First-principles data

compound, case, theory, remark, ¹⁷O QCC (C_Q) [MHz], asymmetry parameter of the nuclear quadrupole interaction
amorphous In-Ga-Zn-O (In:Ga:Zn = 1:3:2), "O atom (bonded to 2 Ga and 1 Zn; 3.70 Å from the defect) at interstitial H (charge +1; as a hydroxyl; nearest metals Zn at 2.5 Å, In at 2.5 Å, Ga at 2.5 Å, Zn at 2.6 Å and In at 2.7 Å)", r2SCAN meta-GGA, such values missed their lab check; a learned potential made the glass, 5.27, 0.47